Ni3PdSi4 [Pm] by phonons alone in r²SCAN, at 300 K => mean free path of electrons at 300 K in r2SCAN 11.6 nm
Y2CuAu [P21/m] by phonons alone in r²SCAN, at 300 K => mean free path of electrons at 300 K in r2SCAN 4.2 nm
LiAg3 [I4/mmm] by phonons alone in r²SCAN, at 300 K => mean free path of electrons at 300 K in r2SCAN 27.3 nm
anti-rutile Ti2N by phonons alone in r²SCAN, at 300 K => mean free path of electrons at 300 K in r2SCAN 5.9 nm
Sc3Ni2In3 [P-62m] by phonons alone in r²SCAN, at 300 K => mean free path of electrons at 300 K in r2SCAN 5.6 nm
Ho2SCl2 [R-3m] by phonons alone in r²SCAN, at 300 K => mean free path of electrons at 300 K in r2SCAN 3.6 nm
Ti10Si3As3 [P-62m] by phonons alone in r²SCAN, at 300 K => mean free path of electrons at 300 K in r2SCAN 3.0 nm
Li2Ag5Cd5 [C2/m] by phonons alone in r²SCAN, at 300 K => mean free path of electrons at 300 K in r2SCAN 17.7 nm
Sc2ZrN3 [C2/m] by phonons alone in r²SCAN, at 300 K => mean free path of electrons at 300 K in r2SCAN 12.8 nm
Ti4NbC4 [C2/m] by phonons alone in r²SCAN, at 300 K => mean free path of electrons at 300 K in r2SCAN 10.3 nm
Tb6As5 [C2/m] by phonons alone in r²SCAN, at 300 K => mean free path of electrons at 300 K in r2SCAN 15.4 nm
YZrN2 [R-3m] by phonons alone in r²SCAN, at 300 K => mean free path of electrons at 300 K in r2SCAN 9.0 nm